{"compound": "La2PdSiO6", "space_group": "#14", "method": "r2SCAN+rVV10", "net spin moment [μB/atom]": 0.00}
{"compound": "AlNbMoO7 (aluminum niobium molybdenum oxide)", "space_group": "#164", "method": "r2SCAN+rVV10", "net spin moment [μB/atom]": 0.00}
{"compound": "SnOS", "space_group": "#29", "method": "r2SCAN+rVV10", "net spin moment [μB/atom]": 0.00}
{"compound": "intermetallic Sc2PtAl", "space_group": "#225", "method": "DFT (r2SCAN)", "net spin moment [μB/atom]": 0.00}
{"compound": "InAl2MoO6", "space_group": "P-3m1", "method": "DFT (r2SCAN)", "net spin moment [μB/atom]": 0.00}
{"compound": "Ba4Be4Si19 (barium beryllium silicide)", "space_group": "#218", "method": "DFT (r2SCAN)", "net spin moment [μB/atom]": 0.00}
{"compound": "Ga2TeF4", "space_group": "#15", "method": "r2SCAN+rVV10", "net spin moment [μB/atom]": 0.00}
{"compound": "KAlGe (potassium aluminum germanide)", "space_group": "#62", "method": "HSEsol", "net spin moment [μB/atom]": 0.00}
{"compound": "CoRuO2(BO3)", "space_group": "#147", "method": "r2SCAN+U", "remark": "the magnetic order is undecided", "net spin moment [μB/atom]": 0.00}
{"compound": "BaWF8 (barium tungsten fluoride)", "space_group": "#104", "method": "DFT (r2SCAN)", "net spin moment [μB/atom]": 0.00}
{"compound": "LuNiGe3 (lutetium nickel germanide)", "space_group": "#65", "method": "DFT (r2SCAN)", "net spin moment [μB/atom]": 0.00}
{"compound": "LaTiVO6", "space_group": "P4mm", "method": "DFT (r2SCAN)", "net spin moment [μB/atom]": 0.00}
{"compound": "Y3Sc4Rh6B8 (yttrium scandium rhodium boride)", "space_group": "#191", "method": "DFT (r2SCAN)", "net spin moment [μB/atom]": 0.00}
{"compound": "VSiF7", "space_group": "#1", "method": "r2SCAN+U+rVV10", "remark": "the magnetic order is undecided", "net spin moment [μB/atom]": 0.22}
{"compound": "TiW2Mn4B4", "space_group": "I4/mmm", "method": "DFT (r2SCAN)", "net spin moment [μB/atom]": 0.00}
{"compound": "Bi2Ge3Te6", "space_group": "#160", "method": "optB86b-vdW", "net spin moment [μB/atom]": 0.00}